DFT results

amorphous Si–C–H (38 at.% Si, 27 at.% C and 35 at.% H, density 2.136 g/cm³) was studied in r2SCAN meta-GGA (remark: a learned potential made the glass), where its static k value equals 8.813.
amorphous AlHfO<sub>x</sub>N<sub>y</sub> (Al:Hf = 83:17, O:N = 72:28) was studied in r2SCAN meta-GGA (remark: a learned potential made the glass), where its static k value equals 11.359.
amorphous Hf85Mg10Al5 oxide was studied in r2SCAN meta-GGA (remark: a learned potential made the glass), where its static k value equals 18.776.
amorphous BSiO<sub>x</sub>N<sub>y</sub> (B:Si = 51:49, O:N = 78:22) was studied in r2SCAN meta-GGA (remark: a learned potential made the glass), where its static k value equals 4.177.
Within r2SCAN meta-GGA, amorphous Zn<sub>0.76</sub>Ge<sub>0.15</sub>Si<sub>0.09</sub>O<sub>1.24</sub> (remark: a learned potential made the glass) is found to have a static k value of 11.637.
amorphous Al<sub>0.52</sub>Si<sub>0.48</sub>O<sub>1.74</sub> was studied in r2SCAN meta-GGA (remark: a learned potential made the glass), where its static k value equals 5.965.
amorphous Ge<sub>21</sub>In<sub>19</sub>Te<sub>60</sub> was studied in r2SCAN meta-GGA (remark: a learned potential made the glass), where its static k value equals 22.700.
Within r2SCAN meta-GGA, amorphous Nb<sub>0.25</sub>Zr<sub>0.23</sub>Te<sub>0.52</sub>O<sub>2.125</sub> (remark: a learned potential made the glass) is found to have a static k value of 22.512.
Within r2SCAN meta-GGA, amorphous Ga<sub>0.37</sub>Mg<sub>0.29</sub>In<sub>0.28</sub>Sn<sub>0.06</sub>O<sub>1.385</sub> (remark: a learned potential made the glass) is found to have a static k value of 12.884.
Within r2SCAN meta-GGA, amorphous As<sub>15</sub>Ge<sub>38</sub>Se<sub>24</sub>Te<sub>23</sub> (remark: a learned potential made the glass) is found to have a static k value of 19.848.
amorphous Si<sub>0.68</sub>Ca<sub>0.26</sub>Mg<sub>0.06</sub>O<sub>1.68</sub> was studied in r2SCAN meta-GGA (remark: a learned potential made the glass), where its static k value equals 6.585.
Within r2SCAN meta-GGA, amorphous Si<sub>0.63</sub>B<sub>0.3</sub>P<sub>0.07</sub>O<sub>1.885</sub> (remark: a learned potential made the glass) is found to have a static k value of 3.811.